According to PBE+D3, Sn3N4 (space group I-43d, #220) (remark: doubtful: it includes the strain energy of another functional's geometry) has an energy relative to the P31c structure of -1.85 meV/atom. According to SCAN, β-Si3N4 (P63 before optimization) (remark: doubtful: it includes the strain energy of another functional's geometry) has an energy relative to the P31c structure of -3.22 meV/atom. At the TPSS level, Ge3N4 (space group I-43d, #220) (remark: doubtful: it includes the strain energy of another functional's geometry) shows an energy relative to the P31c structure of 51.21 meV/atom.